First-principles data

Compound; Symmetry; System; Functional; Remark; Result
Cd4ZnSeTe4; R3m; (11-20) surface, 6.7 Å film; r2SCAN; -; CBM depth below vacuum 3.69 eV
RhCu5; C2/m; (010) surface, 7.3 Å film; HSE06; -; electronic density of states near the Fermi level (within about 0.2 eV) 0.257 states/eV per atom
cristobalite-like GeSe2; I-42d; Zn substituting for Ge, 6.25% Zn; r2SCAN; doubtful: the moment doesn't fit the electron count, so bands are partly filled on this k-mesh; "total spin magnetic moment of the cell 1.748 μB; maximum spin magnetic moment on a single atom 0.154 μB"
Ru-Pt compound Ru6Pt; P-3m1; -; GFN1-xTB (tight binding); -; bulk modulus B 180 GPa
Zn-Ga compound Zn2Ga; I4/mmm; Ge-on-Ga substitution, 1-in-9 replacement; r2SCAN; doubtful: the cells may differ in a second way, such as a distortion that only some of them made, so their differences needn't come from the stated change; substitution energy E_sub 0.54 eV
Ti4TaN4; I4/m; (100) surface, 13.3 Å film; r2SCAN+D3(BJ)-ATM+SOC; -; work function 2.90 eV
YTi2Rh2; I4/mmm; (100) surface, 4.2 Å film; PBEsol; -; electronic density of states near the Fermi level (within about 0.2 eV) 1.213 states/eV per atom
Ga2SeSTe; Cc; -; WC; -; atomic volume 26.8 Å3/atom
Al2GaB2N5; Imm2; (010) facet, 14.3 Å thick layer; MACE-MPA-0 (machine-learned potential); -; γ_surf 2.44 J/m2
A15 IrNb3; -; Sb-on-Nb substitution, 1-in-24 replacement; HSE06; -; electronic density of states near the Fermi level (within about 0.4 eV) 0.479 states/eV per atom
barium tin germanide Ba4Sn3Ge9; Cm; -; r2SCAN+SOC; doubtful: it includes the strain energy of another functional's geometry; mixing enthalpy with respect to I4/mmm BaGe3 and I4/mmm BaSn3 3.440 meV atom⁻¹
Cs2Rb2TeSSe4; Cm; -; HSE06; -; "average distance from Rb to its 7 nearest neighbors 3.693 Å; average distance from Cs to its 7 nearest neighbors 3.662 Å"